Within r2SCAN meta-GGA, interstitial H near the interface of SiO2 on 4H-SiC(1-100) (1.8 Å into the amorphous SiO2 from interface 1, bonded to 1 O at charge +1, bonded to 1 O at charge -1) (remark: one site in one model; the H stays a proton, with its electrons on the stack's own atoms; the same calculation in HSE06 missed its lab check) is found to have an ε(+1/0) − E_VBM, 4H-SiC of 0.95 eV and an ε(0/-1) − E_VBM, 4H-SiC of 1.24 eV.